Simulation summary

| Formula | Symmetry | System | Theory | Remark | Result |
|---|---|---|---|---|---|
| β-Ga₂O₃ | C2/m | point defect Be_{Ga}, defect charge -1, Ga site with CN = 4, host d(Ga–O) = 1.84–1.87 Å | DFT-r2SCAN | - | avg. Bader charge (2 O sites, 1.6 Å from defect center) -1.40 e; net atomic charge from Bader analysis for one O atom 1.7 Å from the center of the defect -1.42 e; net atomic charge from Bader analysis for one O atom 1.8 Å from the center of the defect -1.39 e; avg. Bader charge (2 Ga sites, 2.9 Å from defect center) 1.90 e; avg. Bader charge (4 Ga sites, 3.2 Å from defect center) 1.98 e; net atomic charge from Bader analysis for one Ga atom 3.3 Å from the center of the defect 1.99 e |
| appearance of I⁺ from gas-phase IF under electron impact (co-products: F + 2 e⁻) | - | - | PBE0-D3(BJ)//ωB97X-D3(BJ) | not checked against measurements | thermodynamic threshold energy at 0 K 12.98 eV |
| 4H-SiC | - | point defect Ag_{C}, lattice site of multiplicity 2 and Wyckoff letter b, bonded to 4 Si, bond lengths averaging 1.88 Å | DFT-HSE06 | - | dNN(Ag–Si) at q = +3 2.32 Å; Ag displacement from the ideal lattice site, charge state +3 0.06 Å; dNN(Ag–Si) at q = +2 2.28 Å; Ag displacement from the ideal lattice site, charge state +2 0.20 Å; dNN(Ag–Si) at q = +1 2.22 Å; Ag displacement from the ideal lattice site, charge state +1 0.35 Å |
| amorphous In-Ga-Zn oxide (In:Ga:Zn = 3:1:2) | - | In atom (bonded to 5 O at 1.99 to 2.24 Å), defect-free, quenched sample 1 | LAK on r2SCAN geometries | such values missed their lab check, which had only other elements; a learned potential made the glass | C_Q (e²qQ/h) of ¹¹⁵In -268 MHz |